Computed values

1. La4Sn2As [I-42d]: DFT (r2SCAN) lanthanum 5d occupation number per atom 2.0, occupied La 5d band center relative to the Fermi level -1.99 eV, lanthanum 4f occupation number per atom 0.1, occupied La 4f band center relative to the Fermi level -1.47 eV, tin 5s occupation number per atom 1.3, occupied Sn 5s band center relative to the Fermi level -7.00 eV
2. Zr2SbS [R3m, no. 160]: DFT (r2SCAN) zirconium 4d occupation number per atom 3.3, occupied Zr 4d band center relative to the Fermi level -3.18 eV, antimony 5s occupation number per atom 1.5, occupied Sb 5s band center relative to the Fermi level -10.15 eV, antimony 5p occupation number per atom 3.6, occupied Sb 5p band center relative to the Fermi level -3.31 eV